First-principles data

When orthorhombic Ba4InO (space group Cmcm) is calculated with optB86b-vdW, the volume is 36.0 Å³/atom.

We ran r2SCAN, for the best-conducting or the mean polarisation on cubic CaScO2 (space group Fd-3m) and found that its energy of the lowest plasmon for the best-conducting or the mean polarisation is 2.83 eV.

When tetragonal CsBa2GeO4F (space group I4/mcm) is calculated with DD-RSH-CAM with spin-orbit coupling, the computed band gap is 7.66 eV.

We ran r²SCAN on hexagonal V3MoN4 (space group P-6m2) and found that its density is 7.12 g/cm³, its energy above competing phases is 17 meV/atom, its cohesive energy is 6.00 eV/atom and its states at Fermi level is 0.29 per eV per atom.

When cubic PtAsP (space group P213) is calculated with r²SCAN, the net magnetic moment is 0.00 μB/atom.

We ran r2SCAN+U on monoclinic BaLaTaVO6 (space group Pc) and found that its shear modulus is 74.6 GPa and its Young's modulus is 192 GPa.

We ran r2SCAN+rVV10 on PHF4 (space group Cmcm) and found that its density is 2.53 g/cm³, its energy above competing phases is 22 meV/atom and its cohesive energy is 3.86 eV/atom.

When orthorhombic HgTa3O7F3 (space group Amm2) is calculated with HSE06, the volume is 14.0 Å³/atom.

When cubic Bi4Pt4O13 (331) (space group F-43m) is calculated with r²SCAN, the surface energy is 0.96 J/m2.

When tetragonal RuBeSi (space group I4mm) (temperature: 300) is calculated with Boltzmann equation in r2SCAN, the mean width of the phonons, as a share of their frequency, at 300 K by the Boltzmann equation in r2SCAN is 0.69 % and the share of the lattice thermal conductivity that is tunnelling between modes at 300 K by the Boltzmann equation in r2SCAN is 0.23 %.

When orthorhombic Li3MgHf12N16 (001) (space group Amm2) is calculated with r²SCAN, the surface energy is 1.45 J/m2.

When orthorhombic La4O4Se2S (space group Amm2) is calculated with r²SCAN, the shear modulus is 36 GPa and the Young's modulus is 95 GPa.

We ran r²SCAN on orthorhombic SrGaP (space group Pnma) and found that its volume is 25.6 Å³/atom.

When orthorhombic Sc4GeS3 (space group Pmmm) (spin-orbit: if heavy) is calculated with r²SCAN, the logarithmic mean energy of the phonons that couple is 22.1 meV, the London penetration depth without defects in r2SCAN, with any correction for spin-orbit coupling is 53 nm, the coherence length without defects in r2SCAN, with any correction for spin-orbit coupling is 2327 nm and the product of λ and the phonons' mean square energy in r2SCAN, with any correction for spin-orbit coupling is 228 meV².

When FeMoO3 (space group R-3) is calculated with r2SCAN+U, the computed height of the onset of absorption above the band gap is 0.01 eV, the birefringence at 589 nm is 0.419 and the refractive index at 589 nm is 2.60.

When tetragonal Ca4MnGe (space group P4/nmm) is calculated with r2SCAN, for the best-conducting or the mean polarisation (remark: above a zero of ε1 at 0.18 eV that is too damped to count), the energy of the lowest plasmon for the best-conducting or the mean polarisation is 10.85 eV.

We ran r2SCAN+rVV10 on monoclinic ordered Cs2Te1.5S1.5 (11-1) (space group P21/m) and found that its surface energy is 0.27 J/m2.

We ran HSE06 on monoclinic ordered SrMg2In0.75Ga0.75Al0.5N4 (space group Pm) and found that its computed least direct gap is 2.58 eV.

We ran r2SCAN+U on tetragonal AlCrMoO6 (space group P42nm) and found that its density is 5.02 g/cm³ and its energy above competing phases is 33 meV/atom.

We ran HSEsol on LiAl3SnSb2 (space group Imm2) and found that its computed least direct gap is 1.34 eV, its density is 4.16 g/cm³ and its energy above competing phases is 40 meV/atom.

When orthorhombic Sc3Sb2Te (space group Cmcm) (spin-orbit: if heavy) is calculated with the Boltzmann equation for a metal (r2SCAN, scaled by Ziman's formula, with PBEsol's spin-orbit correction), the phonon-limited resistivity at 77 K by Ziman's formula in r2SCAN, with any correction for spin-orbit coupling is 2.71 μΩ cm.

We ran PBEsol on rhombohedral MnFeAl4N6 (space group R3m) (remark: the magnetic order is undecided) and found that its net magnetic moment is 0.12 μB/atom.

When SrZn2OTe2 (space group R3m) is calculated with r²SCAN, the density is 5.39 g/cm³, the energy above competing phases is 25 meV/atom and the cohesive energy is 3.40 eV/atom.

When tetragonal ordered Ge0.5Si0.5S2 (space group P-4m2) is calculated with r2SCAN+rVV10, the density is 2.94 g/cm³, the energy above competing phases is 47 meV/atom and the cohesive energy is 4.06 eV/atom.